First-principles data

DFT (PBEsol) predicts that monoclinic PbGeSi<sub>4</sub>N<sub>8</sub> (Pm) has a mean distance d<sub>avg</sub> of the 4 nearest atoms from the Pb site of 2.084 Å.